Calculated properties

Rh(EtCp)(cod) adsorbed on Rh(211) precovered with 7.9 O per nm², 1.78 nm² cell, cod: 1,5-cyclooctadiene; optB88-vdW//rev-vdW-DF2 (remark: the same calculation in rev-vdW-DF2 missed its lab check on clean surfaces); adsorption energy (negative if bound): -1.83 eV
amorphous InGaZnO_x (In/Ga/Zn molar ratio 5/1/6), O atom (bonded to 3 In and 1 Zn; 3.84 Å from the defect) at interstitial H (charge +1; as a hydroxyl; nearest metals Ga at 2.4 Å, In at 2.6 Å, Zn at 2.9 Å, In at 3.1 Å and In at 3.2 Å); r2SCAN (remark: not checked against measurements; a learned potential made the glass; without the cell's charged background, about 0.2 eV higher per unit of positive charge; with the core hole its sign may differ); initial-state O 1s binding-energy shift (relative to its element's mean in the defect-free film): -0.31 eV; initial-state O 1s binding-energy shift (relative to the same atom without the defect): 0.02 eV
polar orthorhombic (Pca21) Hf0.5Zr0.5O2 with Ge on 6.25% of the cation sites and Ce on 6.25% of the cation sites, fully relaxed (zero stress), one Hf14Zr14Ge2Ce2O64 SQS realization, single ferroelectric domain, Voigt axes 1 ∥ long lattice vector and 3 ∥ P counted from fluorite; r2SCAN+rVV10 (remark: not checked against measurements; uncertain, as one strain is very soft); piezoelectric constant d33: -3.2 pm/V; piezoelectric constant d31: -4.7 pm/V; piezoelectric constant d32: -2.7 pm/V; piezoelectric constant d15: -5.2 pm/V; piezoelectric constant d24: 13.7 pm/V
reaction Cu(hfac)(cod)* → Cu(hfac)* + cod* on Al-terminated θ-CuAl2(001) precovered with 1.6 hfac per nm², 1.83 nm² cell, cod: 1,5-cyclooctadiene, hfac: hexafluoroacetylacetonate; r2SCAN+rVV10//rev-vdW-DF2 (remark: the same calculation in rev-vdW-DF2 missed its lab check on clean surfaces' barriers; the surface itself rearranges; the layer rearranges into a higher form than its reference, and a lower one may exist; an adsorbed state may be short-lived; it may split as it lands; the barrier may be far too high, as the path may not begin at the reactant's lowest pose; further bonds break past the saddle); activation barrier from the adsorbed reactant: 1.72 eV
hafnon (hafnium(IV) silicate), phosphorus–phosphorus defect pair (PSi–PSi), lowest-energy structure taken separately for each charge; DD-r2SCAN (remark: the pair may not be bound; not checked against measurements); transition level above valence band (+2/0): 6.41 eV; pressure coefficient of the transition level's height above the valence band (+2/0): 17 meV/GPa; pressure coefficient of the transition level's depth below the conduction band (+2/0): 7 meV/GPa
α-Al2O3(0001) bearing 15.3 bridging OH per nm² (hydroxylated), reaction O-H* + Ti(OEt)4 → O-Ti(OEt)3* + EtOH (first ligand exchange), A_cell = 1.37 nm²; r2SCAN+rVV10; H-O distance at the transition state (a bond that the reaction forms): 1.97 Å; Ti-O distance at the transition state (a bond that the reaction forms): 1.92 Å; O-H distance at the transition state (a bond that the reaction breaks): 0.98 Å; Ti-O distance at the transition state (a bond that the reaction breaks): 1.90 Å; lower bound on the transition state's imaginary frequency: 1020 cm-1
HO2⁻-induced Mo–O scission in MoO2(OH)-OMoO2OH (a cluster mimicking MoO3) in aqueous medium via a pathway that preserves the reagent's O–O bond, 1 M etchant, 3 more waters treated explicitly, bond from the metal to the incoming group forms first; PBE0-D3(BJ)/SMD//B3LYP-D4 (remark: this method missed its lab check; the metal has fewer neighbors than in many solids, so may react far more easily than its film; the metal may hold too few waters; ωB97M-V's barriers on metals are below measured ones; forms with a further bridge, which can be much lower, were left out); Gibbs energy barrier at 25 °C (largest rise from the reactants or any minimum reached first): 70.7 kJ/mol; log10 of the Eyring rate per bond in s⁻¹ (25 °C, 1 mol/L of etchant): 0.4
Al2O3 on Si(001), Si atom (bonded to 1 O at 1.63 Å and 3 Si at 2.35 to 2.43 Å; 3.5 Å from the defect's centre; 0.7 Å into the Si from the interface) at an O vacancy with added 2 H (charge +2; 1.0 Å into the amorphous Al2O3 from the interface) in a stack; HSE06 (remark: one small model of the interface; includes a wider rearrangement of the stack; the passivant doesn't stay bonded at the defect); intrinsic-atomic-orbital (IAO) charge of Si (ground state): 0.58 e
amorphous In-Ga-O with In:Ga = 2:1, O atom (bonded to 1 In and 2 Ga; 2.58 Å from the defect) at an O vacancy holding one H (charge +1; as H on metal; the missing O was bonded to 2 In and 2 Ga; nearest metals In at 1.9 Å, Ga at 2.0 Å, In at 2.1 Å, Ga at 2.9 Å and Ga at 3.6 Å); r2SCAN (remark: such values missed their lab check; a learned potential made the glass; includes a lasting rearrangement of the glass); quadrupole coupling C_Q of ¹⁷O: 5.38 MHz; field-gradient asymmetry η: 0.31
non-crystalline Ga2O3, Ga atom (bonded to 6 O; 3.48 Å from the defect) at an O vacancy (charge 0; the missing O was bonded to 3 Ga; nearest metals Ga at 1.5 Å, Ga at 1.6 Å, Ga at 2.1 Å, Ga at 3.2 Å and Ga at 3.4 Å); LAK on r2SCAN geometries (remark: such values missed their lab check; a learned potential made the glass); quadrupole coupling C_Q of ⁷¹Ga: -13.6 MHz
unpassivated clean AlN(10-10) surface, reaction N2H4(g) → NH2* + NH2* (dissociative adsorption; NH2 goes to the Al atom and NH2 to the N atom) at two bonded surface atoms (bare Al and bare N), in-plane supercell area 1.23 nm²; rev-vdW-DF2//r2SCAN+rVV10 (remark: not checked against measurements); adsorption energy before reaction (negative if bound): -2.55 eV; reaction energy (from the separated reactants to the product, at the best site found): -3.05 eV
Co (cobalt metal) (space group Fm-3m), foreign Si atom on the (111) crystal face, Si adatom in a terrace hcp hollow of the unreconstructed stepped (332) surface, 11.3 Å terraces separated by close-packed B steps with triangular microfacets, one adatom per 7.3 Å of step; RPBE on rescaled PBEsol geometries; magnetic moment of Si: 0.1 μB
the reaction cyclo[CH2CH2CH2CH2CH]* → cyclo[CH2CH2CH2CHCH]* + H* on Al/Ru-terminated RuAl(110); rev-vdW-DF2 (remark: not checked against measurements); reaction energy (each species adsorbed separately): -0.45 eV
interstitial H near the a-Y2O3/a-SiO2 interface, d = 5.6 Å into a-Y2O3 (interface 2), coordination 1 O + 1 Y for charge +1 and 4 Y for charge -2; TASK (remark: one site in one model; its depth differs with its charge; the same calculation in HSE06 missed its lab check); transition level above valence band of amorphous Y2O3 (+1/-1): 2.14 eV
m-hafnium(IV) oxide, oxygen–hydrogen defect pair (O_i–H_i), M_tot = 1 μ_B at q = 0, M_tot = 0 μ_B at q = -1; HISS (remark: one charge is never the lowest (negative U); the host also self-traps holes; from an extrapolated curve; such barriers missed their lab check, and real ones can be far lower); classical capture barrier from the configuration-coordinate curves (hole capture at charge -1): 0.04 eV
zinc-blende GaAs (space group F-43m), Ga on As's site next to N on As's site, charge +1, spin 1/2, about C1 symmetry, nucleus: Ga with 3 As at 2.43 to 2.45 Å and 1 Ga at 2.56 Å, 2.56 Å from the atom with the most spin; DD-PBE0 on HSE06 geometries (remark: the isotropic part lacks core polarization); isotropic ⁶⁹Ga hyperfine coupling a: 209 MHz; axial ⁶⁹Ga hyperfine coupling b (A∥ = a + 2b): 56.1 MHz